Calculated properties

At the binary-encounter-Bethe (BEB) theory on G0W0 levels//ωB97X-D3(BJ) level, gaseous Nb(NtBu)Br3 (name: tribromo(tert-butylimido)niobium) (remark: not checked against measurements) shows a ⟨σ_ion v⟩ for Maxwellian electrons at kT_e = 2 eV of 8.2e-16 m³/s, a ⟨σ_ion v⟩ for Maxwellian electrons at kT_e = 3 eV of 7e-15 m³/s, a ⟨σ_ion v⟩ for Maxwellian electrons at kT_e = 5 eV of 4.6e-14 m³/s and a ⟨σ_ion v⟩ for Maxwellian electrons at kT_e = 10 eV of 2.3e-13 m³/s.
At the binary-encounter-Bethe (BEB) theory on G0W0 levels//ωB97X-D3(BJ) level, gaseous i-C4H10 (name: isobutane) (remark: not checked against measurements) shows a ⟨σ_ion v⟩ for Maxwellian electrons at kT_e = 2 eV of 1.5e-16 m³/s, a ⟨σ_ion v⟩ for Maxwellian electrons at kT_e = 3 eV of 1.7e-15 m³/s, a ⟨σ_ion v⟩ for Maxwellian electrons at kT_e = 5 eV of 1.3e-14 m³/s and a ⟨σ_ion v⟩ for Maxwellian electrons at kT_e = 10 eV of 7.8e-14 m³/s.